Simulation summary

With r2SCAN with HSE06 band edges, we obtain for P_Si in ZnCu2SiSe2S2 in C2 (in the growth that favours it most) a formation energy E_f of the defect with charge +1 for a Fermi level at the top of the valence band of 1.29 eV, a formation energy E_f of the defect with charge 0 for a Fermi level at the top of the valence band of 2.48 eV, a formation energy E_f of the defect with charge -1 for a Fermi level at the top of the valence band of 3.94 eV, a formation energy E_f of the defect with charge -2 for a Fermi level at the top of the valence band of 6.25 eV and a formation energy E_f of the defect with charge -3 for a Fermi level at the top of the valence band of 8.88 eV.